DFT results

## m-HfO2, C atom occupying a Hf lattice site, q = -4, off-site relaxation to a geometry resembling C_i + neighboring vacancy
HSE06 results
d(C–O) for the nearest O atom among the neighbours of C and of its original site: 1.44 Å
C–O stretching force constant for the nearest O among the neighbors of C and of its initial site: 13.5 eV/Å²
2nd shortest C–O distance, counting neighbors of C and of its unrelaxed position: 1.45 Å
longitudinal force constant between C and the 2nd nearest of the O atoms neighboring it or its starting site: 12.4 eV/Å²
d(C–Hf) for the nearest Hf atom among the neighbours of C and of its original site: 2.20 Å
C–Hf stretching force constant for the nearest Hf among the neighbors of C and of its initial site: 11.1 eV/Å²

## CH3CNCH3 adsorbed on Ni/Si-terminated NiSi(111)
RPBE//rev-vdW-DF2 results
remark: the same calculation in rev-vdW-DF2 missed its lab check
E_f [CH4(g)/NH3(g)/H2(g) reference]: 3.06 eV

## clean (0001)-oriented α-Al2O3 surface, surface Al atom (bonded to 3 O, and to Cl of the adsorbate; 0.4 Å above the adsorbate-free surface's top heavy atom; one of 2 alike) beside the adsorbed product of the step HfCl4 → HfCl3* + Cl*, surface coverage 0.73 nm⁻²
r2SCAN ΔSCF on r2SCAN+rVV10 geometries results
remark: its lab check passed, but had no case like this; the product may have lower forms
E_B(Al 2p3/2) − E_B(substrate Al 2p3/2): 0.02 eV
initial-state component of the Al 2p3/2 binding energy shift with respect to the substrate line: -0.23 eV
final-state (screening) contribution to the Al 2p3/2 binding energy shift from the substrate line: 0.25 eV

## rutile TiO2 with 2 Ti replaced by Ga and 2 by Ta in a supercell of 8 formula units, lowest-energy configuration in the search, zero-stress geometry, symmetry Cm, a ≤ b along the parent rutile axes
r2SCAN+rVV10 results
remark: this method missed its lab check; functionals disagree on whether it's polar; the cell is polar, so this may be a frozen ferroelectric's response; undoped rutile TiO2 comes out much too soft
wavenumber of the soft transverse optical phonon polarised along a: 49 1/cm
soft TO mode frequency for E ∥ b: 49 1/cm
soft-mode wavenumber along c: 115 1/cm
fractional soft-mode contribution to ε_ion along a: 0.59
fraction of the b-axis ionic permittivity due to the soft mode: 0.59
Δε_soft/ε_ion along c: 0.28

## As in place of one Mo atom 4.0 Å below the stepped Mo(321) surface
BEEF-vdW on rescaled rev-vdW-DF2 geometries results
remark: the same calculation in rev-vdW-DF2 missed its lab check on pure metals
ΔE_sub (As from AsH3(g) − 3/2 H2(g), Mo to Mo(s)): -0.19 eV

## reaction Ta(CH3OH)N* → TaN* + CH3OH* on N-terminated ε-TaN(10-11)
optB88-vdW//rev-vdW-DF2 results
remark: this method puts whole depositions too far uphill
reaction energy with each species adsorbed separately: -0.11 eV

## amorphous InGaZnO4 bearing 6.9 OH groups per square nanometer, Cl atom (in Cl4HOSi2; bonded to Si; one of 4 alike) of the adsorbed product of the step O-Si(SiCl3)Cl2* + H2O → O-Si(SiCl3)Cl(OH)* + HCl (earlier: Si2Cl6 binds at O-H and loses Cl as HCl; SiCl3 = trichlorosilyl), surface coverage 0.86 nm⁻²
r2SCAN ΔSCF on r2SCAN+rVV10 geometries results
remark: not checked against measurements; one small patch, and a learned potential made the glass; the surface is metastable, as it has a lower form; the product may have lower forms
E_B(Cl 2p3/2) − E_B(Cl 2p3/2, Cl bonded to Si in Si2Cl6 gas): -1.31 eV
Cl 2p3/2 CLS in the initial-state approximation, relative to Cl bonded to Si in isolated Si2Cl6 molecules: -0.58 eV
Cl 2p3/2 core-level shift minus its initial-state part, relative to Cl bonded to Si in gas-phase Si2Cl6: -0.73 eV

## bcc Ta(110) / C54 TiSi2(001) junction, lowermost crystal listed first, lattice-matched at 10:4 surface cells with up to 0.9% strain, close-packed rows rotated in plane by 4° from the preceding crystal's, axes a, b, c in order of increasing length
PBEsol + spin-orbit coupling + Landauer transport results
remark: the same calculation in r2SCAN missed its lab check on sharp joins of pure metals; an idealized interface
RA product: 1.57 fΩ m²
mean electron reflection probability for incidence from the lower Ta: 79.5 %
average reflection probability of electrons arriving from the overlying TiSi2: 33.2 %
area-normalized Landauer conductance: 0.3587 ×10¹⁵ S/m²

## wurtzite AlN co-doped with Ga (16.7% of cation sites) and Gd (16.7% of cation sites), fully relaxed, single Al32Ga8Gd8N48 SQS, single domain
r2SCAN+rVV10 results
remark: this method missed its lab check
d33: 7.3 pm/V
d31: -3.3 pm/V
d15: -4.6 pm/V
thin-film piezoelectric coefficient d33,f along c, substrate-clamped: 4.92 pm/V

## hydroxylated α-cristobalite SiO2(101) (single silanols, 4.9 OH/nm²), C atom (in C2H8NOSi; bonded to 3 H and N; one of 2 alike) of the adsorbed product of the step O-SiH(NMe2)2* + H2O → O-SiH(NMe2)(OH)* + HNMe2 (earlier: SiH(NMe2)3 binds at O-H and loses NMe2 as HNMe2), surface coverage 0.61 nm⁻²
r2SCAN on r2SCAN+rVV10 geometries results
remark: the product may have lower forms
net Bader charge of the carbon atom in the ground state: 0.41 e
Bader charge on C in the core-hole state, including the charge of the hole: -0.73 e
screening electrons gained by the adsorbate with the core hole (Bader count, which overstates charge transfer): 0.06

## L12 Al3Sc (space group No. 221), Cr atom occupying a Sc lattice site
PBEsol results
remark: not checked against measurements
isotropic elastic dipole (positive for lattice expansion): -4.9 eV

## surface decomposition of CH3CHCH2N(CH3)CH3* to CH3CHCHN(CH3)CH3* + H* on the Al termination of θ-CuAl2(001)
RPBE//rev-vdW-DF2 results
intrinsic activation energy of the surface step, from the adsorbed reactant: 1.15 eV

## H/Si(110) at 1 ML coverage (one H atop each surface Si), band of the bend of SiH bonded to three Si (10 modes per cell) at the reacting site before the step Si-H* + MoO2Cl2 → Si-MoO2Cl* + HCl, computational cell 1.3 nm² in area
r2SCAN+rVV10 results
harmonic wave number of the lowest-energy mode in the band: 608 1/cm
upper end of the band's harmonic frequency range: 647 1/cm

## a-HfO2/a-InGa3Zn2O8 interface with a nearby oxygen vacancy, 0.9 Å into the amorphous HfO2 from interface 2, total charge +1, reaction: H in the O vacancy → the vacancy + H on a nearby anion
HSE06 results
remark: one path at one site in one model; not checked against measurements
forward activation energy: 1.63 eV

## amorphous Si3N4 with 4.3×10¹⁴ cm⁻² NH2 and 4.3×10¹⁴ cm⁻² NH, tetrakis(dimethylamido)hafnium adsorbed on a full inhibitor layer of HCOOH (bound by HCOOH + NH2* → CHO2* + NH3; 4.3 per nm²), less one molecule per cell,, 1.16 nm² of surface per supercell
rev-vdW-DF2//r2SCAN+rVV10 results
remark: not checked against measurements; one patch of a glass that a learned potential made; the slab has a lower form
energy change on adsorption of the intact molecule (negative if bound): -0.94 eV

## hcp Ru (space group P63/mmc), Rh on Ru's site
PBEsol results
remark: this method missed its lab check
defect relaxation volume: 0.1 Å³
dE_f/dε for biaxial strain in the (001) plane, tension positive: -1 meV/%
strain coefficient of the formation energy for uniaxial stress along [100], tension positive: 0 meV/%